Task: estimate the rev-vdW-DF2 result for the transition state for diffusion of Si into the Pd(111) surface (1.7 Si atoms/nm², between its most stable site on the surface and that 2.15 to 4.3 Å deep) (remark: the saddle leads to a state with a displaced host atom).
Answer: perpendicular height of silicon measured from the outermost atoms of the clean surface -0.91 Å, closest silicon–palladium contact distance 2.22 Å and AIM atomic charge q_Si 1.56 e